Calculations on an H atom (neighbours Zn at 1.75 Å (which has 4 O), In at 1.85 Å (4 O); nearest O at 2.37 and 2.67 Å) at interstitial H (charge -1; as H on metal; nearest metals Zn at 1.8 Å, In at 1.8 Å, In at 2.6 Å, In at 3.2 Å and Ga at 3.3 Å) in amorphous form of InGaZnO$_{4}$ with LAK on r2SCAN geometries (remark: such values missed their lab check, which had only other elements; a learned potential made the glass; usually not the lowest form at this charge; includes a lasting rearrangement of the glass) yield a ²H quadrupolar coupling constant (C_Q) of 0.049 MHz and an electric-field-gradient (EFG) asymmetry η of 0.67.

With transition-state theory on rev-vdW-DF2//r2SCAN+rVV10, we obtain for trichloro(cyclopentadienyl)hafnium adsorbed on a full inhibitor layer of bis(dimethylamino)dimethylsilane (bound by SiMe2(NMe2)2 + H* → SiC4H12N* + C2H7N; 2.1 per nm²), less one molecule per cell, on amorphous SiO$_{2}$ surface with an OH density of 4.1 nm⁻² (supercell area 1.45 nm², p$_{gas}$ = 10 Pa) (remark: not checked against measurements; one patch of a glass that a learned potential made; the reference layer relaxed to a lower form; the slab has a lower form; with estimated vibrations) a log10 θ$_{eq}$ of the intact molecule at 250 °C, neglecting reactions of -8.3.

Calculations on Al-terminated θ-CuAl2(110) with one adsorbed Ta atom per cell (cut with its top layer 1.35 Å above the next (Al) layer, termination variant 1, 163 Å² surface cell) with LAK + Boltzmann transport (remark: the same calculation in r2SCAN missed its lab check on pure metals) yield a 1 − p, with p the Fuchs specularity parameter (0 for specular reflection) of 0.622, a one surface's contribution to (ρ − ρ$_{0}$)d in a thick film, averaged over all current directions of 8.36 μΩ cm nm, a dρ/d(1/t) per surface in the thick-film limit, J ∥ [001] of 7.24 μΩ cm nm, a dρ/d(1/t) per surface in the thick-film limit, J ∥ [1$\bar{1}$0] of 9.48 μΩ cm nm, a diffuse electron scattering cross section per defect of 37.6 Å² and a Δ(ρt)/n$_{d}$ with n$_{d}$ in nm⁻² (clean surface as reference) of 5.06 μΩ cm nm.

Calculations on heavily tellurium-doped silicon (Fd-3m, 3.12% of sites substituted, 1.5×10²¹ cm⁻³) (neutral dopants in a periodic supercell, undoped r2SCAN lattice parameters, without SOC) with LAK on r2SCAN geometries (remark: not checked against measurements) yield a valence-band shift ΔE$_{v}$ relative to the undoped crystal, aligned at the host cores of -0.169 eV, a spectral weight retained by the valence band edge of 97 %, a VBM weight on Te of 5.5 %, a ΔE$_{CBM}$ (doped minus undoped, host cores aligned) of -0.342 eV, a fraction of spectral weight preserved at the conduction band edge of 71 % and a percentage contribution of tellurium to the conduction band minimum (CBM) of 14 %.